Computed values

HfTiS4 (space group No. 65), +1.5% biaxial strain parallel to (001)
functional: GGA-PBE
remark: doubtful: the gap is so narrow that the bands may be crossed or inverted
calculated E_g (direct): 0.072 eV

Ag2CuSn (space group Pmm2), +0.5% uniaxial strain along [001]
functional: GGA-PBEsol
electronic DOS in a window of about ±0.2 eV centered on the Fermi energy: 0.270 states/eV per atom
strain-induced change in total energy: 0.093 meV per atom
stress along the uniaxial loading direction (positive for tension): 0.314 GPa